First-principles data

DFT (PBEsol) run on Mo3Al8 (C2/m), randomly distributed Mo vacancies, 6.1 defects per 100 lattice sites, i.e. 22% of the Mo sublattice finished: shortest Mo–Mo distance = 3.23 Å, minimum Mo–Al nearest-neighbor distance = 2.51 Å, shortest Al–Al distance = 2.50 Å
DFT (PBEsol) run on MoSi2 (I4/mmm), randomly placed Mo vacancies, 12.2 per 100 lattice sites, or 37% of the Mo sites (remark: many defects may have changed form on relaxing) finished: shortest Mo–Mo distance = 3.02 Å, minimum Mo–Si nearest-neighbor distance = 2.45 Å, shortest Si–Si distance = 2.33 Å